Simulation summary

Crystal  Symmetry  Case  Functional  Remark  Result
Sr2ZnGa3Al4  P-4m2, tetragonal  -  LDA  -  DOS near EF (about ±0.2 eV) 0.196 states/eV per atom
Mn2RuAl3  P4/mmm, tetragonal  -  optB88-vdW  -  DOS near EF (about ±0.4 eV) 0.816 states/eV per atom; spin polarization around the Fermi energy -56.68 %; maximum site-projected spin moment 2.192 μB
CsNaMg2Sb2  P-3m1, trigonal  fixed CsNaCd2Sb2 cell  sX-LDA  -  calculated band gap 1.26 eV
ScAg5  F-43m, cubic  -  LDA  -  formation energy per atom -0.08 eV atom⁻¹
AlGa4As5  R3m, rhombohedral  -  PET-OMat-S (machine-learned potential)  -  bulk modulus B0 61 GPa
AlB2-type HfB2  P6/mmm, hexagonal  under biaxial strain of +1.5% in the (10-10) plane  HSE06  without LO-TO splitting  highest optical phonon frequency at Γ 833 cm⁻¹
WMoIrCo  Pmmm, orthorhombic  under biaxial strain of +1.2% in the (001) plane  PBEsol  -  cell volume per atom 13.9 Å3/atom
Li2GaAlO4  I-4, tetragonal  -  HSE06  -  calculated lowest direct bandgap 6.027 eV